First-principles data

Task: estimate the r2SCAN result for the (301) facet of tetragonal Ag8Se (space group I4/mmm).
Answer: workfunction 4.53 eV